First-principles data

Formula	Symmetry	Theory	Result
NiCo3Sc2	R-3m	r2SCAN meta-GGA	saturation magnetic polarisation J_s 0.45 T; spin polarization at the Fermi level -22 %
SnNpLiCl6	P-31c	r2SCAN+rVV10	saturation magnetic polarisation J_s 0.19 T
Np2PaNa3S6	C2/m	r2SCAN meta-GGA	saturation magnetic polarisation J_s 0.41 T; spin polarization at the Fermi level 100 %
BaNi2Cu	R3m	r2SCAN meta-GGA	saturation magnetic polarisation J_s 0.084 T; spin polarization at the Fermi level -22 %
Cr2BiBaO8	C2/m	r2SCAN+U	saturation magnetic polarisation J_s 0.055 T; spin polarization at the Fermi level 100 %
MnBiRbF6	P312	r2SCAN+U	saturation magnetic polarisation J_s 0.33 T
MnCr5	Cmmm	r2SCAN meta-GGA	saturation magnetic polarisation J_s 0.14 T; spin polarization at the Fermi level 69 %
WMn3O6	R3	r2SCAN+U	saturation magnetic polarisation J_s 0.51 T
Co5ZrB2	Immm	r2SCAN meta-GGA	saturation magnetic polarisation J_s 0.82 T; spin polarization at the Fermi level -38 %
NpCuSrSe4	P21/m	r2SCAN meta-GGA	saturation magnetic polarisation J_s 0.23 T; spin polarization at the Fermi level 79 %
C16H16CuN2S4	P21/c	r2SCAN+rVV10	saturation magnetic polarisation J_s 0.027 T
Al8FeMg3Si10O36	C2	r2SCAN+U	saturation magnetic polarisation J_s 0.060 T
Mo2V6Ta	C2/m	r2SCAN meta-GGA	saturation magnetic polarisation J_s 0.13 T; spin polarization at the Fermi level -8 %
Ce(SO4)(OH)	P21/c	r2SCAN+U	saturation magnetic polarisation J_s 0.12 T
C24H32FeN2O10	P-1	r2SCAN+rVV10	saturation magnetic polarisation J_s 0.077 T
Co5Sc3B2	P4/mbm	r2SCAN meta-GGA	saturation magnetic polarisation J_s 0.021 T; spin polarization at the Fermi level -2 %